When In2SSe2 [Cm] is calculated with DFT (r2SCAN) (remark: without LO-TO splitting), the maximum zone-center phonon frequency (no LO-TO splitting) is 294 1/cm.
We ran r2SCAN+D3(BJ) on TaRb3S2Se2 [Fmm2] and found that its directionally averaged hole effective mass (harmonic mean) is 1.426 m₀.
When HfWZr2C4 [Pmmm] is calculated with AM05, the near-Fermi-level density of states (DOS, window half-width ≈ 0.2 eV) is 0.329 states/eV per atom.
When Ag3K3P2 [R-3m] (on the lattice of K3Ag3As2) is calculated with DD-r2SCANH+SOC, the calculated bandgap is 2.18 eV.
When BaB2SiTe6 [P1] (on the lattice of BaB2SiSe6) is calculated with hybrid DFT (HSE06), the avg. NN distance r_NN is 2.333 angstrom and the average distance from the Te site to its 2 nearest neighbors is 2.274 angstrom.
We ran DFT-LDA on Rb2Te [P4/nmm] and found that its calculated lowest direct band-gap energy E_dir is 1.560 eV.
When VTa2CN2 [Cm] is calculated with PET-MAD-S 1.6 (machine-learned potential), the G_VRH is 208.7 GPa, the Hill-averaged Young's modulus is 498.2 GPa, the polycrystalline Poisson's ratio ν (Hill average) is 0.194, the longitudinal sound velocity v_l (polycrystalline) is 6.731 km s⁻¹, the transverse wave speed c_T in a polycrystalline solid is 4.149 km s⁻¹ and the θ_D from elastic constants is 625.5 K.
When In3ZnBa [I-4m2] is calculated with MACE-MPA-0 (machine-learned potential) (remark: without LO-TO splitting), the maximum zone-center phonon frequency (no LO-TO splitting) is 145 1/cm.